DFT results

crystal & symmetry & case & theory & result \\
\hline
monoclinic ZrO2 & - & zirconium-site niobium complexed with zirconium-site strontium (NbZr–SrZr), charge -2, spin 1/2, about C1 symmetry, nucleus: O with 3 Zr at 2.07 to 2.34 Å and 1 Nb at 2.29 Å, 2.29 Å from the atom with the most spin & HSE06 hybrid DFT & isotropic hyperfine interaction with the oxygen-17 nucleus -0.64 MHz; A_dip(¹⁷O) (A∥ = A_iso + 2A_dip) -2.91 MHz; Voronoi atomic spin population ρ 0.027 electrons; PAW-sphere p spin population of the atom 0.005 electrons \\
MgO & Fm-3m, no. 225 & magnesium-site aluminum complexed with magnesium-site titanium (AlMg–TiMg), charge 0, spin 3/2, about C2v symmetry, nucleus: O with 1 Al at 1.91 Å, 4 Mg at 2.02 to 2.33 Å and 1 Ti at 2.23 Å, 2.23 Å from the atom with the most spin, mean of 2 alike & HSE06 hybrid DFT & isotropic hyperfine interaction with the oxygen-17 nucleus -5.02 MHz; A_dip(¹⁷O) (A∥ = A_iso + 2A_dip) 0.99 MHz; nuclear quadrupole coupling constant of ¹⁷O -1.69 MHz; electric field gradient asymmetry parameter 0.02; Voronoi atomic spin population ρ 0.066 electrons; s contribution to the site's PAW-sphere spin magnetisation 0.001 electrons \\